MnSO4 in Pmn21 by r2SCAN+U shifted to the HSE06 gap → n (E ∥ a, λ = 589 nm) 1.69, b-axis refractive index at 589 nm 1.71, real part of the refractive index for E ∥ c at 589 nm 1.71
La5Sn2NTe in P4/mmm by r2SCAN+rVV10 → resistivity–mean free path product along the worst axis 48.0 ×10⁻¹⁶ Ω m², transport spin polarisation -2 %
CsNa2TlF6 in R3 by r²SCAN → principal component of the electric field gradient at the cesium site 10.9 ×10²¹ V/m², quadrupole asymmetry parameter for cesium 0.00, size of the Cs NMR quadrupolar coupling CQ 0.904 MHz, position of the highest-frequency peak in the cesium NQR spectrum 0.194 MHz, principal component of the electric field gradient at the thallium site 0.39 ×10²¹ V/m², quadrupole asymmetry parameter for thallium 0.00
KLiFeBr4 in I-4 by r2SCAN+U+rVV10 → minimum Fe–Br interatomic distance 2.48 angstrom, minimum Li–Br interatomic distance 2.49 angstrom, minimum K–Br interatomic distance 3.21 angstrom